DFT results

At the DFT (LDA) level, NaLaRuH6 (F-43m) (remark: doubtful: it includes the strain energy of another functional's geometry) shows an enthalpy of formation of -0.64 eV atom⁻¹. According to DFT (r2SCAN), Zr3TiSi4 (Cm) has an enthalpy of formation of -0.91 eV atom⁻¹. According to DFT (r2SCAN), Sn2Si (Imma) has an enthalpy of formation of 0.13 eV atom⁻¹. At the DFT-PBEsol level, Ba2OTe (P4/nmm) shows an enthalpy of formation of -2.27 eV atom⁻¹. According to DFT (r2SCAN), Al2PAsO8 (Cmmm) has an enthalpy of formation of -2.35 eV atom⁻¹. According to hybrid DFT (HSE06), Nb4WCN4 (P-6m2) has an enthalpy of formation of -0.88 eV atom⁻¹. At the rVV10 level, H2BiSbS4 (Cm) shows an enthalpy of formation of -0.31 eV atom⁻¹. At the DFT (r2SCAN) level, ZrMo3CN (Imm2) shows an enthalpy of formation of -0.42 eV atom⁻¹. At the DFT-PBEsol level, Ti3Zr (Pmm2) shows an enthalpy of formation of 0.05 eV atom⁻¹. At the MACE-MPA-0 (machine-learned potential) level, Pb4PtS4Se (R-3m) shows an enthalpy of formation of -0.37 eV atom⁻¹. When Hg4Ag3 (phase not stated) is measured, the formation enthalpy is -0.7 kcal/mol. According to PET-OMat-S (machine-learned potential), Hg4Ag3 (I4/mmm) has an enthalpy of formation of 0.08 eV atom⁻¹. At the PET-OMat-S (machine-learned potential) level, Fe2CoPt3 (P2/m) shows an enthalpy of formation of -0.20 eV atom⁻¹.